DFT results

When the aqueous cleavage of the Si-O bond of Si(OSiH3)F2-OSiH3 (a cluster model of SiO2) by water (helped by H3PO4) (3 further explicit waters, etchant at 1 mol/L, an alternative to the lowest path found, associative path) is calculated with PBE0-D3(BJ)/SMD//B3LYP-D4 (remark: this method missed its lab check), the Gibbs energy of activation at 25 °C taken as the largest increase from the reactants or any preceding minimum is 66.3 kJ mol⁻¹.
When a Ga atom (neighbours O at 1.81, 1.84 and 1.85 Å; H at 1.73 Å; nearest metal Zn at 2.95 Å; 1.73 Å from the defect) at an O vacancy holding two H (charge +2; as one H on metal and a hydroxyl; the missing O was bonded to 1 In, 1 Ga and 2 Zn; nearest metals Ga at 1.9 Å, Zn at 2.0 Å, Zn at 2.2 Å, In at 3.1 Å and Ga at 3.5 Å) in amorphous In-Ga-Zn oxide (In:Ga:Zn = 1:3:6) is calculated with r2SCAN ΔSCF (remark: not checked against measurements; a learned potential made the glass; without the cell's charged background, about 0.2 eV higher per unit of positive charge), the Ga 2p core-level shift (CLS) from the mean Ga binding energy in the pristine film is 0.41 eV.
We ran HSE06 + Boltzmann transport with a constant mean free path on hexagonal Hf₃Al₃C₅ [P6₃/mmc] (r2SCAN structure) (remark: the same calculation in r2SCAN missed its lab check; so anisotropic that a polycrystal's value can lie far from the mean; numerically unsure, as it hardly conducts in one direction) and found that its apparent Hall density at T = 295 K based on the magnitude of the average RH is 1.26 ×10²² cm⁻³.
When the etch step (*Si)2(*SiH)Si(CH3) + H2O(g) → (*Si)2Si(CH3)(OH) + *SiH2 (H2O breaking the Si-Si dimer bond) on Si(100)-(2×1), with one H on each dimer atom (1.18 nm² cell) is calculated with r2SCAN+rVV10, the product Si-O bond length (new bond) is 1.67 Å and the product Si-H bond length (new bond) is 1.48 Å.